[r2SCAN+U] Ni3Mo2O8(SeO3) [P-1], (100) surface, outermost layer O, subsurface Ni, O, O and MoO, from the bulk band edges: electron affinity χ = 4.03 eV
[DFT (r2SCAN)] antiperovskite Ni3CdN, (110) surface, outermost layer 2 Ni, subsurface NiCdN: work function Φ = 4.45 eV
[r2SCAN with HSE06 band edges] hafnium zirconium oxide (HfZrO4) [Cmmm], Zr_i (remark: further charges may be stable): acceptor level (0/-) above Ev = 4.64 eV, acceptor level (0/-) below Ec = 0.65 eV, double acceptor level (-/2-) above Ev = 4.79 eV, double acceptor level (-/2-) below Ec = 0.51 eV, transition level (2-/4-) above Ev = 4.99 eV, transition level (2-/4-) below Ec = 0.31 eV
[DFT (r2SCAN)] Si, Se_Si-In_Si pair: donor level (+/0) above Ev = 0.61 eV
[r2SCAN+rVV10 with HSE06 band edges] 2H-WS2 [P63/mmc], Cl_S: donor level (+/0) above Ev = 1.12 eV, donor level (+/0) below Ec = 0.46 eV, acceptor level (0/-) above Ev = 1.52 eV, acceptor level (0/-) below Ec = 0.06 eV
[hybrid DFT (HSE06)] strontium aluminum antimonide (Sr3AlSb3) [Cmce], (001) surface, outermost layer Sr, subsurface 2 Sr, from the bulk band edges: electron affinity χ = 2.71 eV
[r2SCAN+U] CoPtO2 delafossite, (01-12) surface, outermost layer O, subsurface CoPt: work function Φ = 4.99 eV
[r2SCAN+rVV10] barium copper sulfide (BaCuS3) [P21], (100) surface, outermost layer S, subsurface Ba: directionally averaged tensile surface stress = 0.0 N/m
[hybrid DFT (HSE06)] monoclinic Ga2O3, H_i-Cl_O pair: binding energy of the complex (energy released on pairing) for Fermi level at the host's own trapped hole's level = -0.35 eV, binding energy of the complex (energy released on pairing) for EF at midgap = -0.35 eV, binding energy of the complex (energy released on pairing) for EF at the CBM = -0.24 eV, binding energy of the complex (energy released on pairing) for neutral pair from neutral constituents = -0.24 eV
[r2SCAN+rVV10 with HSE06 band edges] MgSnAsP [I212121], V_As, in the growth regime where the defect forms most readily: charge-state +3 formation energy (EF at the VB maximum) = 1.74 eV, charge-state +1 formation energy (EF at the VB maximum) = 1.28 eV, charge-state 0 formation energy (EF at the VB maximum) = 1.87 eV, charge-state -1 formation energy (EF at the VB maximum) = 2.73 eV
[r2SCAN with HSE06 band edges] Mg3Si6P8 [P4332], P vacancy, site 24e at 0.11 0.14 0.38, in the growth that favours it most (remark: further charges may be stable): formation energy with the Fermi level at midgap = 2.00 eV
[DFT (r2SCAN)] samarium magnesium hydride (SmMg2H7) [P41212], (100) surface, outermost layer H (out of MgH2), subsurface MgH (out of MgH2), 2 H, H, H, Sm2Mg2H2, H, H, 2 H, MgH2, MgH2 and 2 H, from the bulk band edges (remark: 4f levels left out): electron affinity χ = 2.62 eV
[r2SCAN+rVV10] Ca2RhSi [R3m]: E_form = -0.62 eV per atom
[r2SCAN with HSE06 band edges] calcite-type InBO3 [R-3c], F_O, in the growth regime where the defect forms most readily (remark: further charges may be stable): charge-state +1 formation energy (EF at the VB maximum) = -2.47 eV, charge-state -1 formation energy (EF at the VB maximum) = 7.34 eV
[r2SCAN with HSE06 band edges] titanium ruthenium arsenide (Ti2Ru3As2) [R3m], N_As, 3a site (0, 0, 0.25), most favorable growth conditions for the defect (remark: further charges may be stable): charge-state -2 formation energy (EF at the VB maximum) = 4.99 eV, charge-state -4 formation energy (EF at the VB maximum) = 6.05 eV
[r2SCAN+rVV10] V2Se9 [C2/c]: E_form = -0.47 eV per atom
[DFT (r2SCAN)] Al, (110) surface, outermost layer Al, subsurface Al: surface energy = 1.14 J m-2; vs experimental value: Al (Fm-3m): mean surface energy 0.98 J/m² (crystal-vapor)
[DFT (r2SCAN)] LaSiP3 [P21/c], (001) surface, ending in P over Si: directionally averaged tensile surface stress = 0.4 N/m
[HSE06 on a learned potential's paths] Ba3ZnSb2O9 [P63/mmc], Zn migration by the vacancy mechanism, charge: 2, path: the easiest: diffusion energy barrier = 4.40 eV
[r2SCAN+rVV10] In2Ta3Se6 [P-6m2]: Ta–Se nearest-neighbor distance = 2.58 Å, In–Se nearest-neighbor distance = 3.21 Å
[r2SCAN with HSE06 band edges] perovskite YGaO3 [Pnma], N_O, Wyckoff 8d, x = 0.2, y = 0.55, z = 0.7 (remark: further charges may be stable): number of unpaired electrons in the +3 charge state = 0.00, number of unpaired electrons in the +2 charge state = 1, number of unpaired electrons in the 0 charge state = 1, number of unpaired electrons in the -1 charge state = 0.00
[DFT (r2SCAN)] Sc-Co compound Sc2Co [I4/mcm], (101) surface, outermost layer Sc, subsurface Co: surface energy = 1.45 J m-2
[r2SCAN with HSE06 band edges] Ge(TeO3)2 [P21/c], V_Te: emission FWHM at room temperature for electron capture in charge state 0 = 0.86 eV
[r2SCAN with HSE06 band edges] wurtz-stannite Li2CdSiS4, Ag_Cd (remark: further charges may be stable): number of unpaired electrons in the 0 charge state = 1, number of unpaired electrons in the -1 charge state = 0.00